Simulation summary

compound & space group & method & remark & energy of the lowest direct exciton by G0W0 and the Bethe-Salpeter equation [eV] \\
\hline
monoclinic NaSi & C2/c & G0W0 with the Wannier-Mott model (from r2SCAN) & with the binding by the Wannier-Mott model & 2.08 \\
orthorhombic GeAsSe & Pnna & G0W0 with the Wannier-Mott model (from r2SCAN) & with the binding by the Wannier-Mott model & 2.59 \\